Simulation summary

| Formula | Space group | System | Functional | Remark | Result |
|---|---|---|---|---|---|
| α-cristobalite SiO2(101) slab bearing 4.9 single silanols (≡Si-OH) per square nanometer of surface | - | band of the Si-O stretch of O bonded to Si and Y (the higher in wavenumber of 2 such; one mode per cell) at the reacting site before the step Y-O-H* + HfCl4 → Y-O-HfCl3* + HCl (earlier: YCp3 binds at O-H and loses Cp as CpH, then H2O replaces the grafted group's Cp with OH, releasing CpH (twice)), in-plane cell area of 1.6 nm² | rev-vdW-DF2 | such values missed their lab check in r2SCAN+rVV10; one OH had gained or lost an atom beforehand, which the equation doesn't show | ν̃_harm 1057 cm⁻¹ |
| CuAu-I ordered InGaAs2 | P-4m2 | As on Ga's site, net spin 1 μB at charge +1 and 0 μB at charge 0 | r2SCAN | one charge would lose its carrier to a band; such values missed their lab check | energy released on relaxing charge state +1 from the equilibrium geometry of charge state 0 to its own 0.11 eV; mean number of phonons emitted (Huang–Rhys factor) on relaxing in charge state +1 from the charge 0 geometry 7.5; accepting-mode phonon energy ħΩ for charge state +1, along the +1/0 configuration coordinate 14 meV; energy released on relaxing charge state 0 from the equilibrium geometry of charge state +1 to its own 0.11 eV; mean number of phonons emitted (Huang–Rhys factor) on relaxing in charge state 0 from the charge +1 geometry 7.3; accepting-mode phonon energy ħΩ for charge state 0, along the +1/0 configuration coordinate 14 meV |
| w-AlN | - | Ag dopant on an Al site, net magnetization 3 μB (q = +1), 2 μB (q = 0) | HISS + one-dimensional multiphonon theory with HSE06 coupling | such values missed their lab check badly, and real capture can be far faster | direct NMP hole capture cross section, 300 K, charge state 0 5.9e-19 cm² |
| gas-phase ion-pair formation e⁻ + HfBr(NMe2) → HfBr⁻ + NMe2⁺ (rearranged) + e⁻ | - | - | PBE0-D3(BJ)//ωB97X-D3(BJ) | not checked against measurements; the spin-orbit correction may lower a closed shell slightly too much | E_th (thermochemical, 0 K) 9.27 eV |
| amorphous Ga-Zn oxide (Ga:Zn = 1:1) | - | O atom (bonded to 1 Ga and 3 Zn; 3.77 Å from the defect) at interstitial H (charge -1; as a hydroxyl; nearest metals Ga at 2.4 Å, Zn at 2.5 Å, Zn at 2.5 Å, Ga at 2.8 Å and Ga at 3.0 Å) | LAK on r²SCAN geometries | such values missed their lab check; a learned potential made the glass; metals trap two of the electrons | ¹⁷O C_Q -1.64 MHz |
| monolayer of WSe2 | - | one impact of a neutral 50 eV Ar atom, incident along the normal, aimed at a point 0.1 Å from the middle of the widest gap between the top atoms, on a line that passes 1.81 Å from Se at the top and 1.94 Å from Se at the top, slab at 0 K, depths below the host's highest atom, negative above it | r²SCAN molecular dynamics | one trajectory, not a mean | projectile depth at 23 fs -0.19 angstrom; projectile depth at 28.7 fs 0.46 angstrom; projectile depth at 40.7 fs 1.75 angstrom; projectile depth at 61.7 fs 3.69 angstrom; projectile depth at 80.5 fs 5.65 angstrom; projectile depth at 92.2 fs 6.95 angstrom |
| monoclinic HfO2(001) film with Ti3AlC(001) top and bottom electrodes | - | C atom (bonded to 6 Ti at 2.01 to 2.16 Å; 4.1 Å from the defect's centre; 2.0 Å into the electrode from the electrode's outer plane) at F on C's site (2.1 Å into the electrode from the electrode's outer plane) in a stack | r²SCAN ΔSCF | atoms' shifts narrowly missed their lab check; one small model of the interface; includes a wider rearrangement of the stack; the stack's own moments are left out | change in the same atom's C 1s binding energy on introducing the defect 0.08 eV |
| Zn4SeS3 | P-43m | P interstitial defect, atomically ordered alloy | r²SCAN with HSE06 band edges | a lower state may be missing | zero-phonon line energy E_ZPL for capture of an electron by the defect with charge +1 2.07 eV; reorganization energy for electron capture by the q = +1 defect 1.99 eV |
| CO2 adsorbed on Ge(100)-(2×1), with one H on each dimer atom | - | coverage 0.78 per nm², intact | r²SCAN+rVV10 | - | net Bader charge of the adsorbate -0.04 e; adsorption-induced change in vacuum level, ΔE_vac 0.04 eV |
| aqueous-phase Si-H cleavage reaction between HF and the Si(SiH3)3-H cluster representing silicon | - | associative pathway, 2 additional explicit waters, etchant concentration 1 mol/L | DLPNO-CCSD(T)/CBS//B3LYP-D4 plus ωB97M-V/SMD solvation | this method missed its lab check; in ωB97M-V/SMD it lies below a neighboring minimum, so is no barrier from that side | relative Gibbs free energy of TS1 (Si-F bond forming and 2 H transfers, 25 °C, separated reactants set to zero) 134.1 kJ/mol |
| amorphous Ga-Zn oxide (Ga:Zn = 1:5) | - | O atom (bonded to 1 Ga and 3 Zn; 3.12 Å from the defect) at an O vacancy holding one H (charge -1; as H on metal; the missing O was bonded to 2 Ga and 1 Zn; nearest metals Ga at 1.4 Å, Ga at 1.6 Å, Zn at 1.7 Å, Zn at 3.2 Å and Zn at 3.3 Å) | HSE06 on r²SCAN geometries | such values missed their lab check; a learned potential made the glass; it may ionize in a larger cell; metals trap two of the electrons, and in HSE06 such forms are almost never as stable as charge +1 | ¹⁷O C_Q 1.55 MHz |
| H transfer to the surface (SiH2Cl2* → SiHCl2* + H*) on the Si-terminated Mo3Si(110) slab with a preadsorbed Cl layer of 8.9 atoms nm⁻² | - | in-plane cell area 1.35 nm² | harmonic transition-state theory on RPBE//rev-vdW-DF2 | it may split as it lands; the barrier may be too low, as DFT didn't follow the whole path; the reactant is unbound in this method, so this means little | log10 of the forward rate constant in s⁻¹ at 200 °C -21.3; log10 of the forward rate constant in s⁻¹ at 300 °C -15.7; log10 of the forward rate constant in s⁻¹ at 400 °C -11.8 |
| dissociation of adsorbed CH2CNH into adsorbed CH2CN and H on Ni/Si-terminated NiSi(010) (b < a < c setting) | - | - | harmonic transition-state theory on r²SCAN+rVV10//rev-vdW-DF2 | the same calculation in rev-vdW-DF2 missed its lab check on barriers | log10 of the forward rate constant in s⁻¹ at 200 °C -1.5; log10 of the forward rate constant in s⁻¹ at 300 °C 1.1; log10 of the forward rate constant in s⁻¹ at 400 °C 2.8; log10 k_b (s⁻¹ per site, unit coverages) at 300 °C 3.1; common logarithm of the reaction probability per molecule striking the surface from the gas at 300 °C 0.0 |
| amorphous indium gallium zinc oxide with an atomic ratio of In:Ga:Zn = 1:4:1 | - | O atom (bonded to 2 In, 1 Ga and 1 Zn; 3.54 Å from the defect) at an O vacancy (charge +2; the missing O was bonded to 3 Ga; nearest metals Ga at 2.4 Å, Ga at 2.7 Å, Ga at 2.9 Å, Ga at 3.3 Å and Ga at 3.5 Å) | r2SCAN | not checked against measurements; a learned potential made the glass; without the cell's charged background, about 0.2 eV higher per unit of positive charge; with the core hole its sign may differ | ΔE_B(O 1s, initial state) with respect to the pristine-film O average 0.32 eV; initial-state oxygen 1s core-electron binding energy minus that of the same atom without the defect 0.03 eV |
| OH-terminated amorphous InGaZnO4 (6.9 OH nm⁻²) | - | band of the O-H stretch of hydrogen-bonded OH bonded to Si (one mode per cell) at the reacting site after the step O-Si(SiCl3)Cl2* + H2O → O-Si(SiCl3)Cl(OH)* + HCl (earlier: Si2Cl6 binds at O-H and loses Cl as HCl; SiCl3 = trichlorosilyl), in-plane cell area of 1.2 nm² | rev-vdW-DF2 | such values missed their lab check in r2SCAN+rVV10; one small patch, and a learned potential made the glass; the product may have lower forms | ν̃_harm 3002 cm⁻¹ |
| Al–CH3CH(CH2)CH3 bond scission in adsorbed Al(CH3CH(CH2)CH3)2(EtCp) giving Al(CH3CH(CH2)CH3)(EtCp)* + CH3CH(CH2)CH3* on Ni2Al3(10-11) with Al termination | - | - | harmonic transition-state theory on rev-vdW-DF2 | this method missed its lab check on barriers; an adsorbate's ring lies on the surface, and has nearly left its metal; the barrier may be too low, as DFT didn't follow the whole path | log10 of the forward rate constant in s⁻¹ at 200 °C 5.9; log10 of the forward rate constant in s⁻¹ at 300 °C 7.0; log10 of the forward rate constant in s⁻¹ at 400 °C 7.8; log10 k_b (s⁻¹ per site, unit coverages) at 300 °C 2.1 |
| diamond (C) | - | Sn substitutional next to a H interstitial defect, almost C_3v-symmetric defect with charge +1 | RPBE at r²SCAN's lattice | - | H–C bond length at the defect 1.047 angstrom |
| bare monoclinic HfO2(001) | - | reacted NF3 (split into N (on O) and 3 × F (on Hf)), coverage 0.95 per nm² | r²SCAN on r²SCAN+rVV10 geometries | the surface is metastable, as it has a lower form; other products may be lower | E_vac(with adsorbate) − E_vac(without adsorbate) 0.54 eV |
| V_Si near the SiO2/Si0.75Ge0.25(110) interface (Si0.75Ge0.25 pseudomorphic to Si) | - | z = 2.9 Å into Si0.75Ge0.25, with z = 0 at interface 1 | r2SCAN | one site in one model; a metastable level in HSE06; the carrier is trapped on other atoms nearby; the same calculation in HSE06 missed its lab check | energy of the -1/-2 transition level relative to the valence-band edge of Si0.75Ge0.25 0.45 eV |
| RuAl | Pm-3m | Rh migration by the vacancy mechanism, on Ru's site, paired with a vacancy of Ru | r2SCAN | this method missed its lab check | activation energy of diffusion at a fixed vacancy concentration 2.12 eV |
| Ti(CH3C(CH3)O) adsorbed on Si/Ti-terminated C54-TiSi2(131) (axes a < b < c) | - | - | rev-vdW-DF2 | - | nearest surface Si distance from adsorbate Ti 2.52 angstrom; shortest titanium-titanium bond from adsorbate to surface 2.74 angstrom; nearest surface Ti distance from adsorbate O 1.89 angstrom; r(Ti–C) within the adsorbate 2.10 angstrom; internal C-C bond length of the adsorbate 1.51 angstrom; r(Ti–O) within the adsorbate 2.06 angstrom |
| VSi2 | P6_222 | cleavage on the (0001) plane, C40 structure, cleaved between layers 2.11 Å apart, both surfaces terminated by V and Si | r2SCAN | r2SCAN probably overstates the clean faces' magnetism | energy per unit area to pull the two half-crystals rigidly apart by 0.15 Å 0.183 J m-2; energy per unit area to pull the two half-crystals rigidly apart by 0.3 Å 0.619 J m-2; energy per unit area to pull the two half-crystals rigidly apart by 0.45 Å 1.154 J m-2; energy per unit area to pull the two half-crystals rigidly apart by 0.51 Å 1.387 J m-2; energy per unit area to pull the two half-crystals rigidly apart by 0.6 Å 1.736 J m-2; energy per unit area to pull the two half-crystals rigidly apart by 0.8 Å 2.455 J m-2 |
| O-covered Ir(111) (0.25 ML, fcc sites, 2×2) | - | C atom (bonded to 3 H and N) of intact adsorbed MeNH2, adsorbate coverage of 0.98 per nm² | RPBE ΔSCF on r²SCAN+rVV10 geometries | not checked against measurements | core-level C 1s binding-energy shift (relative to C bonded to 3 H and N in gaseous MeNH2, after adding the adsorbate-free surface's work function) -0.53 eV |
| Al(CH3CH(CH2)CH3)2(EtCp) adsorbed on Al-terminated NiAl(100) | - | - | rev-vdW-DF2 | a bond is so stretched that an adsorbate may be little more than its pieces; an adsorbate's ring lies on the surface, and has nearly left its metal; some starts fell apart, so it may be short-lived | shortest aluminum-aluminum bond from adsorbate to surface 2.63 angstrom; nearest surface Al distance from adsorbate C 2.03 angstrom; maximum C-C bond length within the adsorbate 1.57 angstrom; longest aluminum-carbon bond length in the adsorbate 2.01 angstrom |
| InP | F-43m | ordered alloy with Mn on 1 of 8 In sites, cell formula In7MnP8, SG F-43m, charge 0, tensile axis [111], other σ_ij = 0 | r2SCAN | - | shortest Mn–P bond length at peak stress among bonds present in the unstrained crystal 2.47 angstrom; longest Mn-P distance at maximum stress among pairs that are neighbours in the undeformed lattice 2.86 angstrom; shortest In–P bond length at peak stress among bonds present in the unstrained crystal 2.56 angstrom; longest In-P distance at maximum stress among pairs that are neighbours in the undeformed lattice 2.93 angstrom |
| Si-C bond of SiF3-CH2F cleaved by water in aqueous solution (a cluster model of an as-made or plasma-treated low-k film) | - | associative mechanism, in pure water, 3 extra water molecules treated explicitly | PBE0-D3(BJ)/SMD//B3LYP-D4 | this method missed its lab check | Gibbs free energy barrier at 25 °C (largest rise from the reactants or any preceding minimum) 125.4 kJ/mol; log10 of the per-bond transition state theory rate in s⁻¹ at 25 °C in pure H2O -9.2 |
| rutile TiO2 | P4_2/mnm | Mg dopant on a Ti site, net magnetization 1 μB (q = -1), 0 μB (q = -2) | HSE06 | one charge is never the lowest (negative U); depends on the cell's size; such barriers missed their lab check, and real ones can be far lower | classical electron-capture energy barrier from the crossing of the configuration-coordinate curves, initial charge -1 0.58 eV |
| NbB2 | P6/mmm | interstitial Sb | r2SCAN | not checked against measurements; the ideal crystal is unstable in this method; it pushes an atom of B off its site | heat of solution of Sb from bulk antimony 13.83 eV |
| amorphous In-Ga-O with In:Ga = 1:1 | - | Ga atom (with a share of the trapped electrons; neighbours O at 1.86, 1.88 and 2.13 Å; nearest metal Ga at 2.58 Å; 1.56 Å from the defect) at an O vacancy holding one H (charge -1; as H on metal; the missing O was bonded to 1 In and 2 Ga; nearest metals Ga at 1.6 Å, Ga at 1.6 Å, In at 2.3 Å, In at 3.4 Å and Ga at 3.6 Å) | r2SCAN | such values missed their lab check; a learned potential made the glass; metals trap two of the electrons, and in HSE06 such forms are almost never as stable as charge +1 | ⁷¹Ga quadrupole coupling constant (C_Q) 35.1 MHz; electric field gradient asymmetry parameter 0.46 |
| 3C-GaP | - | Si dopant on a Ga site next to a Zn dopant on a Ga site, charge 0, atom: P with 1 Si at 2.26 Å, 2 Ga at 2.38 Å and 1 Zn at 2.39 Å, 2.3 Å from the defect | r2SCAN | - | QTAIM atomic charge of P in the ground state -1.06 e; Bader charge difference Δq of P (defective minus pristine crystal) -0.26 e |
| amorphous Ga2O3 | - | Ga atom (neighbours O at 1.88, 1.93, 1.97, 2.02 and 2.24 Å; nearest metal Ga at 2.70 Å; 3.68 Å from the defect) at an O vacancy (charge +2; the missing O was bonded to 3 Ga; nearest metals Ga at 1.7 Å, Ga at 2.0 Å, Ga at 2.8 Å, Ga at 3.3 Å and Ga at 3.3 Å) | LAK ΔSCF on r²SCAN geometries | not checked against measurements; a learned potential made the glass; includes a lasting rearrangement of the glass; without the cell's charged background, about 0.2 eV higher per unit of positive charge | ΔBE(Ga 2p) relative to the Ga mean in the defect-free film 0.75 eV |
| H interstitial in an amorphous In-W mixed oxide (In:W = 5:1 by moles of metal) | - | independent structural model 4 with 165 atoms | DD-PBE0 | a learned potential made the glass; the activation energy is too high, to judge by measurements on In-Ga-Zn oxides | long-range migration enthalpy E_m from the ground-state site, q = +1 1.37 eV |